DFT results

Compound  System  Method  Remark  Result
α-cristobalite SiO<sub>2</sub>(101) with a single-silanol density of 4.9 nm⁻²  band of the O-H stretch of OH bonded to Si (one mode per cell) at the reacting site before the step O-SiMe3* + Si2Cl6 → O-Si(SiCl3)Cl2* + SiMe3Cl (earlier: SiMe3(NMe2) binds at O-H and loses NMe2 as HNMe2; SiCl3 = trichlorosilyl), 1.6 nm² supercell  DFT-PBEsol  not checked against measurements  infrared intensity (per cell, field normal to the surface) 32 km/mol
InAs(110) (bare)  band of the symmetric C-H stretch of CH3 bonded to N (one mode per cell) at the reacting site after the step SiMe3(NMe2) → SiMe3* + NMe2*, 1.6 nm² supercell  rev-vdW-DF2  not checked against measurements; the product may have lower forms  infrared intensity (per cell, field normal to the surface) 0.2 km/mol
(2×2)-O/Ru(0001), 0.25 ML in hcp hollow sites  band of the antisymmetric C-H stretch of CH3 bonded to Ru (2 modes per cell) at the reacting site after the step InMe3 → InMe2* + Me*, 1.0 nm² supercell  DFT-PBEsol  not checked against measurements; another conformer than in r2SCAN+rVV10; the product may have lower forms  infrared intensity (per cell, field normal to the surface) 0.1 km/mol
bare Al(111)  band of the Al-Cl stretch of Cl bonded to Al (one mode per cell) at the reacting site after the step MoCl5 → MoCl4* + Cl*, 1.1 nm² cell  rev-vdW-DF2  not checked against measurements; the product may have lower forms  infrared intensity (per cell, field normal to the surface) 12 km/mol
bare iridium (111) substrate  band of the antisymmetric Pt-C stretch of CH3 bonded to Pt (one mode per cell) at the reacting site after the step Pt(MeCp)Me3 → Pt(MeCp)Me2* + Me*, 1.0 nm² supercell  rev-vdW-DF2  not checked against measurements; other bonds also changed, which the equation doesn't show; the product may have lower forms  infrared intensity (per cell, field normal to the surface) 0.2 km/mol
bare molybdenum (110) substrate  band of the C-C stretch of CH bonded to two C, Mo and Pt (mixed with the bend of CH bonded to two C and three Mo; skeletal bend at CH bonded to two C and three Mo; the lower in wavenumber of 2 such; one mode per cell) at the reacting site after the step Pt(MeCp)Me3 → Pt(MeCp)Me2* + Me*, 1.1 nm² supercell  rev-vdW-DF2  not checked against measurements; other bonds also changed, which the equation doesn't show; the product may have lower forms  infrared intensity (per cell, field normal to the surface) 1.3 km/mol
hydroxylated hexagonal La<sub>2</sub>O<sub>3</sub>(0001) surface with 10.0 OH/nm²  band of the antisymmetric La-O stretch of O bonded to Hf and three La (mixed with the Hf-O stretch of OH bonded to Hf and two La; skeletal bend at La bonded to eight O; one mode per cell) at the reacting site after the step O-H* + HfCl4 → O-HfCl3* + HCl, 1.2 nm² supercell  DFT-PBEsol  not checked against measurements; one of several forms of this termination; the product may have lower forms  infrared intensity (per cell, field normal to the surface) 0.6 km/mol
Ge(100)-2×1 saturated with one SH and one H per dimer (SH groups aligned on one side of the row)  band of the Hf-S stretch of S bonded to Ge and Hf (mixed with the Ge-S stretch of S bonded to Ge and Hf; one mode per cell) at the reacting site after the step S-H* + HfCl4 → S-HfCl3* + HCl, 1.3 nm² supercell  DFT-PBEsol  not checked against measurements; the product may have lower forms; rough, from few k-points  infrared intensity (per cell, summed over both in-plane directions) 75 km/mol
hydroxylated m-HfO<sub>2</sub>(-111) surface (OH coverage: 2.3 nm⁻² terminal, 2.3 nm⁻² bridging)  band of the bend of OH bonded to two Hf (the 3rd highest in wavenumber of 5 such; 2 modes per cell) at the reacting site after the step O-H* + TiCl4 → O-TiCl3* + HCl, 1.3 nm² supercell  rev-vdW-DF2  not checked against measurements; the product may have lower forms  infrared intensity (per cell, field normal to the surface) 14 km/mol
otherwise H-covered Si(110)  band of the bend of SiH bonded to Ge and two Si (2 modes per cell) beside the reacting site before the step Si2H6(g) → Si2H5* + H* (at two bonded surface atoms (bare Ge and bare Ge)), 1.3 nm² cell  DFT-PBEsol  not checked against measurements; rough, from few k-points  infrared intensity (per cell, summed over both in-plane directions) 510 km/mol
β-Si<sub>3</sub>N<sub>4</sub>(0001) with NH<sub>2</sub> and NH coverages of 6.0 and 6.0 nm⁻²  band of the twist of CH2 bonded to two C (mixed with the rock of CH3 bonded to C; bend of CH bonded to two C and Ru; one mode per cell) at the reacting site after the step N-H* + Ru(EtCp)(dmpd) → N-Ru(EtCp)* + Hdmpd (dmpd = 2,4-dimethylpentadienyl), 1.5 nm² supercell  DFT-PBEsol  not checked against measurements; the product may have lower forms  infrared intensity (per cell, field normal to the surface) 1.1 km/mol
hydroxylated α-Al<sub>2</sub>O<sub>3</sub>(0001) (15.3 bridging OH/nm²)  band of the antisymmetric C-H stretch of CH3 bonded to C (4 modes per cell) at the reacting site after the step Ru(dmbd)(CO)3 → Ru(dmbd)(CO)2* + CO (dmbd = 2,3-dimethylbutadiene), 1.4 nm² supercell  DFT-PBEsol  not checked against measurements; the product may have lower forms  infrared intensity (per cell, field normal to the surface) 5.2 km/mol